- orthorhombic Y₁₂Fe₅Pb intermetallic [Immm], temperature: 300: r²SCAN relative weight of four-phonon processes in the scattering of heat-conducting phonons at 300 K (r2SCAN Boltzmann transport) 4.7 %, phonon mean free path at 50% cumulative lattice thermal conductivity at 300 K (BTE, r2SCAN) 25.9 nm
- Pd6B [C2/c], temperature: 300: r²SCAN relative weight of four-phonon processes in the scattering of heat-conducting phonons at 300 K (r2SCAN Boltzmann transport) 8.6 %, phonon mean free path at 50% cumulative lattice thermal conductivity at 300 K (BTE, r2SCAN) 9.3 nm